Simulation summary

Task: estimate the r2SCAN result for the 193Ir Mössbauer spectrum of MnIr5Ga4 in P4/mmm.
Answer: average isomer shift relative to Ir metal -1.06 mm/s

Q: What does r2SCAN give for the 193Ir nuclear gamma resonance (NGR) spectrum of Sc$_{3}$Ir$_{2}$In$_{4}$ in No. 174?
A: The average isomer shift relative to Ir metal is 0.37 mm/s.

Task: estimate the r2SCAN result for the 193Ir nuclear gamma resonance (NGR) spectrum of PbIr$_{4}$S$_{8}$ in No. 5.
Answer: average isomer shift relative to Ir metal -0.45 mm/s

Task: estimate the r2SCAN result for the 193Ir nuclear gamma resonance (NGR) spectrum of SmIrIn in No. 189.
Answer: average isomer shift relative to Ir metal 1.06 mm/s